DFT results

Calculations on Al2S2Se [I41md] with PET-OMat-S (machine-learned potential) yield a single-crystal elastic constant C44 of 20.07 GPa, an ω_max(Γ) of the simulation cell of 487.1 1/cm, a νH of 0.215, an aggregate compressional wave velocity VP of 4.569 km s⁻¹, a S-wave velocity of the polycrystalline material of 2.752 km s⁻¹ and a Debye temperature from elastic wave velocities of 309.5 K.
Calculations on Se substituting for O in Ra2ScSbO6 [Fm-3m] (16.7% Se) with r²SCAN+D3(BJ) yield a calculated largest eigenvalue gap in the neighborhood of the Fermi level of 1.503 eV and a calculated HOMO-LUMO gap of 1.503 eV.
Calculations on a neutral vanadium-on-Sr antisite in Al1 O5 Sr1 V1 [C2/c, monoclinic] (periodic cell with 32 atoms) with HSE (remark: doubtful: two programs disagree under PBEsol) yield a maximum atom-resolved spin moment of 2.310 μ_B.
Calculations on Al1 Pd5 Zn4 (1 0 1) [P4/mmm, tetragonal] (9.0 Å slab) with r²SCAN+SOC yield a D(E) averaged from about 0.2 eV below to about 0.2 eV above EF of 0.406 states/eV per atom.
With r²SCAN, we obtain for a neutral vacancy on the N sublattice (site 6 of 6) in N6 Nb1 Ti3 Zr2 [Pmm2, orthorhombic] (periodic cell with 48 atoms) a mean outward relaxation of the nearest neighbours around the defect of 0.024 Å and a largest host-atom relaxation distance of 0.073 Å.
Calculations on Al substituting for Ge (9-fold site) in Ca5Ge3 [I4/mcm] (1 in 12) with TM yield a D(E) averaged from about 0.4 eV below to about 0.4 eV above EF of 0.479 states/eV per atom.
Calculations on a neutral vacancy on the Ba sublattice (3-fold site) in Ba9 In4 [P-1, triclinic] (26-atom simulation cell, In-rich chemical potentials) with r²SCAN yield a ΔEf of 0.57 eV.
Calculations on substitutional Ir on the Zn site in wurtzite-stannite Cu2ZnGeS4 (1 of 4 replaced) with r²SCAN+D3(BJ)-ATM yield a calculated HOMO-LUMO gap of 0.161 eV.
Calculations on ordered CdS0.875Se0.125 [P3m1, trigonal] with HSE yield a calculated largest eigenvalue gap in the neighborhood of the Fermi level of 1.789 eV and a calculated HOMO-LUMO gap of 1.789 eV.
With HSE, we obtain for the (100) surface of In3Al2AsSb4 [I-4m2] (4.5 Å film) a calculated minimum direct band gap of 1.211 eV.
Calculations on Cu2 La1 Sb1 Sn1 (1 1 0) [P4/nmm, tetragonal] (8.8 Å slab) with r²SCAN yield a nearest-neighbor distance averaged over all atoms of 2.695 Å, a vertical distance between the film's topmost and bottommost nuclei of 7.232 Å and a shortest interatomic distance of 2.535 Å.
With MACE-MPA-0 (machine-learned potential), we obtain for Bi3 Sb1 Sc5 Te1 [Cm, monoclinic] a volume per atom of 26.7 Å^3/atom.
With DFT-LDA, we obtain for Ga3 La1 Rh1 (1 0 0) [I4mm, tetragonal] (8.6 Å slab) (remark: doubtful: it includes the strain energy of another functional's geometry) a specific surface energy of 1.34 J/m².
Calculations on Cu2 Pd1 Pt1 (1 1 0) [Fm-3m, cubic] (10.5 Å slab) with HISS+SOC (remark: doubtful: it includes the strain energy of another functional's geometry) yield a specific surface energy of 1.56 J/m².
With r²SCAN, we obtain for substitutional P on the S site in H1 K1 S1 [Cmcm, orthorhombic] (1 of 8 replaced) a net spin magnetic moment per cell of 1.001 μ_B and a maximum atom-resolved spin moment of 0.360 μ_B.
With GGA-PBEsol, we obtain for Pt2 Sc3 Sn3 [P-62m, hexagonal] a min. optical phonon freq. at Γ (imag. as negative) of 79.50 1/cm.
With r²SCAN, we obtain for substitutional Al on the Sn site in Cu1 Ni1 Sn4 [P4/mmm, tetragonal] (1 of 16 replaced) an a of 4.431 Å, a lattice parameter c of 6.315 Å, an average distance from the dopant site to its 10 nearest neighbors of 2.901 Å and a ΔV/V (per-atom volumes) of -1.884 %.
With PET-OMat-S (machine-learned potential), we obtain for substitutional As on the Si site (4-fold site) in Ca1 Ni1 Si2 [C2/c, monoclinic] (1 of 16 replaced) a substitutional energy of 0.06 eV.
With MS0, we obtain for the (110) surface of V2MoCr [Fm-3m] (12.6 Å film) (remark: doubtful: it includes the strain energy of another functional's geometry) a specific surface energy of 3.03 J/m².
Calculations on a neutral vacancy on the Zn sublattice (next to 4 Cu, 2 Rh and 6 Zn) in Cu2 Rh1 Zn5 [C2/m, monoclinic] (vs. pure elements, 32 atoms/cell) with r²SCAN yield a ΔEf of 1.17 eV.
Calculations on As1 Ga4 N1 P2 (11-20) [P3m1, trigonal] (5.6 Å slab) with HSE yield a calculated energy band gap of 1.73 eV.
Calculations on a neutral Sb-on-Br antisite (site 2 of 3) in Br5 Sb1 Sr4 [C2/m, monoclinic] (periodic cell with 30 atoms) with r²SCAN0 yield a calculated largest eigenvalue gap in the neighborhood of the Fermi level of 2.356 eV and a calculated HOMO-LUMO gap of 2.356 eV.
With HSEsol+SOC, we obtain for WRu2Si [P4/mmm] a D(E) averaged from about 0.2 eV below to about 0.2 eV above EF of 0.380 states/eV per atom and an average band velocity magnitude at EF of 7.043 10⁵ m/s.
Calculations on substitutional Ga on the Zn site in Cu3 Ni4 Zn1 [I4/mmm, tetragonal] (1 of 4 replaced) with r²SCAN yield a D(E) averaged from about 0.4 eV below to about 0.4 eV above EF of 1.079 states/eV per atom.
Calculations on Ge2 La1 Ni4 [I4/mcm, tetragonal] with optPBE-vdW (remark: doubtful: it includes the strain energy of another functional's geometry) yield an enthalpy of formation of -0.46 eV per atom.
Calculations on the (100) surface of VPd2NiGe2 [P21/m] (18.6 Å film) with GGA-PBEsol yield a specific surface energy of 1.12 J/m².
Calculations on Ga substituting for Ge in Cs3GeF7 [P4/mbm] (1 in 4) with r²SCAN yield an a of 8.342 Å, a lattice parameter c of 6.254 Å, an average distance from the dopant site to its 6 nearest neighbors of 1.903 Å and a ΔV/V (per-atom volumes) of -0.285 %.
Calculations on Hf2 N6 Sc3 Zr1 (0 1 0) [C2/m, monoclinic] (9.5 Å slab) with GGA-PBEsol yield a workfunction of 2.82 eV.
With SG4, we obtain for substitutional Sr on the Ba site in As1 Ba1 Sb1 [P2_1/m, monoclinic] (1 of 8 replaced) (remark: doubtful: it includes the strain energy of another functional's geometry) a substitutional energy of 0.21 eV.
Calculations on a neutral vacancy on the Te sublattice (site 2 of 2) in Cd2 Hg2 Se1 Te3 [Pmm2, orthorhombic] (vs. pure elements, 32 atoms/cell) with r²SCAN yield a ΔEf of 2.05 eV.
With vdW-DF2, we obtain for the (010) surface of In2Ga3N3As2 [Cm] (7.2 Å film) an electron affinity of 4.71 eV.
Calculations on In1 Mo1 O4 (0 1 0) [Cmmm, orthorhombic] (13.6 Å slab) with r²SCAN yield a calculated energy band gap of 0.00 eV.